DFT results

cubic Th3Ce(221) surface (space group Pm-3m) / DFT (PBE) / surface energy γ: 1.29 J/m^2
antiperovskite La3InO (space group Pm-3m), (111) surface / r2SCAN+rVV10 / surface energy γ: 1.18 J/m^2
orthorhombic Rh2Nb(001) surface (space group Pnma) / DFT (PBE) / surface energy γ: 2.08 J/m^2
Chevrel-phase Mo6AgS8(10-11) surface / DFT (r2SCAN) / surface energy γ: 0.53 J/m^2
hexagonal W2CO2(0001) surface (space group P63/mmc) / DFT (r2SCAN) / surface energy γ: 0.04 J/m^2
tetragonal Mg2SmSi2(111) surface (space group P4/mmm) / DFT (r2SCAN) / surface energy γ: 0.96 J/m^2
full-Heusler PbPd2Y(111) surface / DFT (r2SCAN) / surface energy γ: 1.12 J/m^2
orthorhombic WSeS(001) surface (space group Pnma) / r2SCAN+rVV10 / surface energy γ: 1.97 J/m^2
tetragonal Rh2CaP2(105) surface (space group I4/mmm) / DFT (r2SCAN) / surface energy γ: 0.96 J/m^2
cubic TlLa3(110) surface (space group Pm-3m) / DFT (PBE) / surface energy γ: 0.87 J/m^2
YBr3 (space group R-3), (10-17) surface / r2SCAN+D4 / surface energy γ: 0.18 J/m^2
orthorhombic In2BaTe4(021) surface (space group Cccm) / r2SCAN+rVV10 (remark: may be polar) / surface energy γ: 0.45 J/m^2